Simulation summary

Formula; Space group; Method; Result
La₂AsBr₂; P3̄m1; r2SCAN+rVV10; "light transmittance τv of a 10 nm layer 79 %; width of the hyperbolic region 0.96 eV; mean imaginary dielectric constant ε₂ due to interband transitions at wavelengths of 800 to 2500 nm 0.87"
CsAuI2Br2; P21/c; r2SCAN+rVV10; V/N 37.8 A^3/atom
Rb6AmO6; R-3; r2SCAN shifted to the HSE06 gap; "calculated offset of the absorption onset above the band gap 0.06 eV; direct-transition absorption onset at α = 10 × 10⁴ cm⁻¹ 3.00 eV; absorption coefficient at 589 nm from direct transitions 0.00 per μm; maximum theoretical PV efficiency for a 0.5-micrometer-thick absorber (direct absorption only) 7.8 %"
YCo₄Sn₄Ge₂; I4̄2m; DFT (r2SCAN); magnetization M 0.12 Bohr magnetons per atom
Y₂Pt₂In₃; C2/m; DFT (r2SCAN); "volume-normalised absorption cross-section of a small spherical particle in water over 400–700 nm 20 μm²/μm³; volume-normalised absorption cross-section of a small spherical particle in water over 700–1350 nm 5.3 μm²/μm³"
HfZrSi₂; Amm2; DFT (r2SCAN); "reflectivity for light of wavelength 450 nm 45 %; reflectivity for light of wavelength 550 nm 46 %; reflectivity for light of wavelength 633 nm 51 %; reflectivity for light of wavelength 650 nm 51 %"
Rh₃IrIn₄; P4/mmm; DFT (r2SCAN); "ε″ (interband, 0.5 eV) 24; ε″ (interband, 0.75 eV) 15; ε″ (interband, 1 eV) 17; ε″ (interband, 1.25 eV) 18; ε″ (interband, 1.5 eV) 17; ε″ (interband, 2 eV) 14"
Sc8FeBi2; Immm; DFT (r2SCAN); calculated band-gap energy 0.00 eV
SrMg9Au2; I41/amd; DFT (r2SCAN); "Mg–Au nearest-neighbor distance 2.85 Å; NN Mg–Mg separation 2.94 Å; Sr–Mg nearest-neighbor distance 3.71 Å"
Sc₅WRu₆; Cmmm; DFT (r2SCAN); "plasma energy 5.24 eV; root-mean-square Fermi velocity 6.42 ×10⁵ m/s; electrical resistivity times electron MFP 12.5 ×10⁻¹⁶ Ω m²; minimum unscreened plasma frequency 5.10 eV; max. plasma freq. 5.49 eV; figure of merit ρλ along the optimal transport axis 11.7 ×10⁻¹⁶ Ω m²"
Pb₂Cu₁₀O₄(SeO₃)₄Cl₇; Cm; r2SCAN+rVV10; "E_above_hull 24 meV per atom; cohesion energy 3.80 eV/atom; theoretical density 4.63 g/cm^3; heat of formation with spin-orbit effects included -0.885 eV/atom"
La₄Ir₂Ge; I4̄2d; DFT (r2SCAN); calculated band-gap energy 0.00 eV